First-principles data

DFT-PBEsol gives the band of the umbrella of CH3 bonded to C (mixed with the wag of CH2 bonded to C and N; one mode per cell) at the reacting site after the step O-H* + (O)2Hf(NEtMe)2* → (O)3Hf(NEtMe)* + HNEtMe (earlier: Hf(NEtMe)4 binds at O-H and loses NEtMe as HNEtMe, then the grafted group loses NEtMe as HNEtMe to another O-H) on a-SiO₂ (4.1 OH/nm²) (in-plane cell area of 1.5 nm²) (remark: not checked against measurements; one small patch, and a learned potential made the glass; the product may have lower forms; rough, from few k-points) an infrared intensity (per cell, summed over both in-plane directions) of 10 km/mol.

r2SCAN+rVV10 predicts that monoclinic (P21/c) ZrO2 with Ca on 3.12% of the cation sites and Nb on 6.25% of the cation sites (stress-free, one quasi-random Zr29Nb2CaO64 cell) (remark: not checked against measurements) has an energy relative to the polar Pca21 phase of -31.3 meV per formula unit.

rev-vdW-DF2 gives a Ge monomer on bare InP(110) (remark: not checked against measurements) an adsorption energy from the free atom (negative if bound) of -2.686 eV.

BEEF-vdW on rev-vdW-DF2 geometries predicts that an ordered monolayer of the carboxylic acid C19H38O2 (R-COOH → RCOO* + ½ H2, R = octadecyl) on bare θ-TaN(0001), ending in Ta (5.38 molecules per nm², 2 per cell) (remark: not checked against measurements) has a work function of the uncoated surface of 5.25 eV.

ωB97M-V with measured sublimation enthalpies and rev-vdW-DF2's formation energy of the solid gives the reaction Ni(iPr-dad)2(g) + 1/2 [AlCl3]2(g) + 3/2 H2(g) → NiAl(s) + 2 iPr-dad(g) + 3 HCl(g) (iPr-dad: 1,4-diisopropyl-1,4-diazabutadiene) (remark: this method missed its lab check) a reaction enthalpy at 298 K of 2.64 eV.

harmonic transition-state theory on r2SCAN+rVV10//rev-vdW-DF2 gives NH₃(ad) → NH₂(ad) + H(ad) on Cp/Ir(111) (Cp precoverage 1.9 × 10¹⁴ cm⁻²) (in-plane cell area 1.61 nm²) (remark: the same calculation in rev-vdW-DF2 missed its lab check on clean surfaces' barriers; the layer has a lower arrangement that the search missed; any barrier to entering the layer is left out) a log10 of the reaction probability per collision from the gas (300 °C, if the layer doesn't block it) of -3.0.

r2SCAN+rVV10 on rev-vdW-DF2 geometries predicts that an ordered monolayer of the thiol C11H25NS (R-SH → RS* + H*, R = 11-aminoundecyl, H* on a surface anion) on bare GaN(10-10) (3.04 molecules per nm², 1 per cell) (remark: this kind of calculation missed its lab check; such changes were mostly too negative) has a change in work function on coating (the step in the vacuum level, with no band bending) of -0.93 eV.

HISS predicts that an O vacancy near the o-HfO₂(100)/a-SiO₂ interface (2.1 Å into the amorphous SiO2 from interface 2, at a site bonded to 2 Si, Fermi level at the VBM of orthorhombic HfO2, against O2 molecules) (remark: one site in one model; not converged with the cell's size; not checked against measurements) has a formation energy (charge +2) of 1.45 eV.

r2SCAN on HSE06 geometries predicts that a W–O defect pair (W_{Hf}–Oᵢ) in ordered Hf₀.₅Zr₀.₅O₂ (Pc) (polar orthorhombic phase, Hf and Zr in alternate (001) planes, charge +1, spin 1/2, about C1 symmetry, nucleus: O with 2 Zr at 2.02 to 2.16 Å and 1 Hf at 2.09 Å, 2.48 Å from the atom with the most spin) (remark: this charge is never the stable one; in a test radical the isotropic part was over 25% off the all-electron value) has an isotropic ¹⁷O hyperfine coupling a of -6.01 MHz and an axial ¹⁷O hyperfine coupling b (A∥ = a + 2b) of -5.17 MHz.

DFT-HSE06 gives an O vacancy with 2 H atoms added near the interface between SiO₂ and the polar faces of GaN (interface 1 between GaN (Ga face, (0001)) and amorphous SiO₂, 0.7 Å into the SiO₂) (remark: one site in one model; the passivant doesn't stay bonded at the defect; this method missed its lab check) a transition level above valence band of GaN (+4/+2) of 0.55 eV.

RPBE on r2SCAN geometries predicts that Ir solute in HfB₂ (hafnium diboride) (P6/mmm) (element-rich limits at μi = μi(pure element) or where a vacancy formation energy reaches zero, other compounds neglected) (remark: not checked against measurements; may not be converged with the cell's size; this route is in doubt) has an equilibrium activation energy of diffusion as an interstitial, from its most stable site (Hf-rich) of 9.10 eV and an equilibrium activation energy of diffusion as an interstitial, from its most stable site (B-rich) of 9.95 eV.

rev-vdW-DF2 on r2SCAN+rVV10 geometries gives free-standing porous graphene (one hexagon of six atoms removed, all 6 edge atoms singly H-terminated) with one O₂ molecule on it (remark: r2SCAN+rVV10 missed its lab check on the few such cases measured; the gas may also react with the sheet; partly strain, at r2SCAN+rVV10's lattice constant) an energy relative to the free gas (at the transition state for passing through) of 0.91 eV and a barrier to pass through the sheet from its physisorption well of 1.04 eV.

LC-ωPBE-D3(BJ)/SMD//B3LYP-D4 gives aqueous-phase Si–H scission of SiH₂(OH)-H by HF (1 M etchant, 3 more waters treated explicitly, associative channel) (remark: this method missed its lab check; in ωB97M-V/SMD it lies below a neighboring minimum, so is no barrier from that side) a Gibbs energy of the first transition state relative to the separated reactants (Si-F forms and 2 H transfers, 25 °C) of 51.5 kJ/mol.

r2SCAN on HSE06 geometries predicts that a Be–Fe defect pair (BeGa–FeGa) in β-gallium oxide (charge -1, spin 5/2, on the Ga site with 4 O at a mean 1.84 Å and the Ga site with 6 O at a mean 2.00 Å, about C1 symmetry, nucleus: Ga with 6 O at 1.92 to 2.18 Å, 2.94 Å from the atom with the most spin) has a quadrupole coupling eQVzz/h of ⁶⁹Ga of 10.4 MHz and a net spin on the atom (in its Voronoi cell) of 0.003 electrons.

DFT-r2SCAN predicts that polar orthorhombic (Pca21) HfO2 with Sc on 6.25% of the cation sites and Mo on 3.12% of the cation sites (stress-free, one quasi-random Hf29Sc2MoO64 cell, single domain, axis 1 the long one and 3 along the polarization as counted from fluorite) (remark: not checked against measurements) has a piezoelectric constant d33 of -1.7 pm/V, a piezoelectric constant d31 of -5.7 pm/V, a piezoelectric constant d32 of -1.9 pm/V, a piezoelectric constant d15 of -4.3 pm/V, a piezoelectric constant d24 of 6.9 pm/V and a piezoelectric constant d33,f of a clamped film (along c) of -3.65 pm/V.

rev-vdW-DF2 predicts that O elimination from adsorbed CH₃C(O)CHC(CH₂)O to adsorbed CH₃C(O)CHCCH₂ on Si-terminated IrSi(011) (lattice axes b < a < c) carrying 15.3 preadsorbed Si/nm² (in-plane cell area 1.57 nm²) (remark: not checked against measurements; the surface itself rearranges; an adsorbed state may be short-lived; the layer is metastable) has a reaction energy (each species adsorbed separately) of -0.96 eV.